## coesite (SiO2), neutral vacant O site (site 3 of 5), O-rich environment, 24 atoms per supercell
SevenNet-l3i5 (machine-learned potential) results
formation energy E_f: 6.5 eV